Computed values

Q: What does r²SCAN+rVV10 give for Ho₅Sb₄Se (I4/m, No. 87) (remark: 4f moments left out)?
A: The net magnetic moment is 0.00 μB per atom.